First-principles data

- Th3Se3H3IBr2 [No. 8]: r2SCAN+D3(BJ) softest optical mode frequency at q = 0 (negative if unstable) 59.39 1/cm
- CdPb3S2Se2 [No. 160]: PET-MAD-S 1.6 (machine-learned potential) (remark: without LO-TO splitting) maximum zone-center phonon frequency (no LO-TO splitting) 240 1/cm